Formula & Symmetry & Theory & net magnetic moment μ [μ_B/atom] \\
\hline
NiCr7O12 & R3c & r2SCAN+U & 0.1 \\
Mn$_3$VBr$_8$ & R-3m, no. 166 & r2SCAN+U+rVV10 & 0.0 \\
InGa2CrSe6 & C2/c & r²SCAN & 0.0 \\
ZrNbMn$_2$ & P4/mmm, no. 123 & r²SCAN & 1.0 \\
Ni$_3$Si & I4/mmm, no. 139 & r²SCAN & 0.1 \\
Y7FeBr12 & P-1 & r2SCAN+rVV10 & 0.1 \\
Sc$_2$EuSe$_4$ & Pnma, No. 62 & r²SCAN & 0.0 \\
Au3(AsF6)2F6 & P21/c & r2SCAN+rVV10 & 0.0 \\
Li3Cu4CoO8 & C2/m & r2SCAN+U & 0.1 \\
RbAmI$_6$ & P-1, no. 2 & r2SCAN+rVV10 & 0.8 \\
La4FeAl & P-1 & r²SCAN & 0.0 \\
TlCuTcBr6 & P312 & r2SCAN+rVV10 & 0.0 \\
NbMnAu2 & P4/mmm & r²SCAN & 0.0 \\
Ca$_2$ScIrO$_6$ & C2/m, no. 12 & r²SCAN & 0.2 \\
NaHgOsO$_4$ & Cmcm, no. 63 & r2SCAN+rVV10 & 0.0 \\
KAgUS3 & Cmcm & r2SCAN+rVV10 & 0.3 \\